{"formula": "Bi₅Nb₂O₁₂", "sg": "C2/m", "xc": "DFT (r2SCAN)", "hole mass parallel to the c-axis [mₑ]": 1.1, "hole mass along the b-axis [mₑ]": 6.3}
{"formula": "NaAgTcF₆", "sg": "P-31c", "xc": "DFT (r2SCAN)", "effective hole mass parallel to the ab plane [mₑ]": 19, "hole mass parallel to the c-axis [mₑ]": 12}
{"formula": "V(SeO₃)₂", "sg": "P2₁/c", "xc": "r2SCAN+U", "valence-band hole effective mass at an angle of 19° to c [mₑ]": 1.7, "hole effective mass at 19° from the normal to the bc plane [mₑ]": 5.0, "hole mass along the b-axis [mₑ]": 5.5}
{"formula": "BaInGaF₆", "sg": "P3m1", "xc": "DFT (r2SCAN)", "effective hole mass parallel to the ab plane [mₑ]": 1.8, "hole mass parallel to the c-axis [mₑ]": 4.2}
{"formula": "Cs₂CeGdS₄", "sg": "P-3m1", "xc": "r2SCAN+rVV10", "effective hole mass parallel to the ab plane [mₑ]": 45}
{"formula": "MgZn₂SeO₆", "sg": "C2/c", "xc": "DFT (r2SCAN)", "mh* normal to the bc plane [mₑ]": 1.7, "hole mass parallel to the c-axis [mₑ]": 6.4, "hole mass along the b-axis [mₑ]": 15}
{"formula": "K₂Na₂OsO₆", "sg": "C2/m", "xc": "DFT (r2SCAN)", "hole mass along the b-axis [mₑ]": 7.9, "hole effective mass at 18° from the normal to the bc plane [mₑ]": 13, "valence-band hole effective mass at an angle of 18° to c [mₑ]": 43}
{"formula": "Rb2PdP2", "sg": "Cmcm", "xc": "r2SCAN+rVV10", "hole mass parallel to the c-axis [mₑ]": 0.29, "hole effective mass along the a axis [mₑ]": 32}
{"formula": "K₂LiPaO₄", "sg": "P2/m", "xc": "DFT (r2SCAN)", "mh* (13° from a) [mₑ]": 1.9, "hole mass along the b-axis [mₑ]": 4.8, "mh* (13° from c*) [mₑ]": 23}
{"formula": "KLa₂OsO₆", "sg": "P2₁/c", "xc": "DFT (r2SCAN)", "hole mass along the b-axis [mₑ]": 7.4, "hole mass parallel to the c-axis [mₑ]": 11}
{"formula": "Ag₄BrClF₂", "sg": "Pmmn", "xc": "DFT (r2SCAN)", "hole effective mass along the a axis [mₑ]": 0.58, "hole mass parallel to the c-axis [mₑ]": 4.0, "hole mass along the b-axis [mₑ]": 11}
{"formula": "C₁₂H₁₆CoN₆O₂S₂", "sg": "P-1", "xc": "r2SCAN+rVV10", "mh* (6° from a) [mₑ]": 8.4, "mh* (8° from b*) [mₑ]": 43}
{"formula": "PO₂F", "sg": "P2₁2₁2₁", "xc": "r2SCAN+rVV10", "hole mass parallel to the c-axis [mₑ]": 4.8, "hole mass along the b-axis [mₑ]": 5.4, "hole effective mass along the a axis [mₑ]": 5.5}
{"formula": "Fr2ZrS3", "sg": "Cmcm", "xc": "r2SCAN+rVV10", "hole mass parallel to the c-axis [mₑ]": 0.30, "hole mass along the b-axis [mₑ]": 3.5, "hole effective mass along the a axis [mₑ]": 26}
{"formula": "C11H16BrClNOPt", "sg": "P-1", "xc": "r2SCAN+rVV10", "effective mass of holes in a direction inclined at 4° to [110] [mₑ]": 23}
{"formula": "NaRuF₅", "sg": "C2/c", "xc": "DFT (r2SCAN)", "hole mass parallel to the c-axis [mₑ]": 3.6}
{"formula": "C6H8MnN2O4S", "sg": "Cmcm", "xc": "r2SCAN+rVV10", "hole mass parallel to the c-axis [mₑ]": 3.3, "hole mass along the b-axis [mₑ]": 11, "hole effective mass along the a axis [mₑ]": 12}
{"formula": "CsLiPbSe₂", "sg": "C2/m", "xc": "r2SCAN+rVV10", "hole mass along the b-axis [mₑ]": 1.2, "mh* normal to the bc plane [mₑ]": 1.7, "hole mass parallel to the c-axis [mₑ]": 35}
{"formula": "Na₃TlCl₄", "sg": "Pmmm", "xc": "r2SCAN+rVV10", "hole mass along the b-axis [mₑ]": 0.28, "hole mass parallel to the c-axis [mₑ]": 1.1, "hole effective mass along the a axis [mₑ]": 8.3}
{"formula": "Cs₂BeCrS₄", "sg": "Fddd", "xc": "r2SCAN+rVV10", "hole effective mass along the a axis [mₑ]": 2.9, "hole mass parallel to the c-axis [mₑ]": 32}
{"formula": "Na₂MgGeSe₄", "sg": "I-42m", "xc": "DFT (r2SCAN)", "effective hole mass parallel to the ab plane [mₑ]": 0.68, "hole mass parallel to the c-axis [mₑ]": 3.6}
{"formula": "Sr₄Bi₂S", "sg": "Cmce", "xc": "r2SCAN+rVV10", "hole mass along the b-axis [mₑ]": 0.40, "hole effective mass along the a axis [mₑ]": 1.3, "hole mass parallel to the c-axis [mₑ]": 1.8}
{"formula": "Cs₂Pb(OH)₆", "sg": "R-3", "xc": "DFT (r2SCAN)", "effective hole mass parallel to the ab plane [mₑ]": 8.5, "hole mass parallel to the c-axis [mₑ]": 4.2}
{"formula": "Sr4ScV3O12", "sg": "I4/mmm", "xc": "r2SCAN+U", "effective hole mass parallel to the ab plane [mₑ]": 2.5, "hole mass parallel to the c-axis [mₑ]": 11}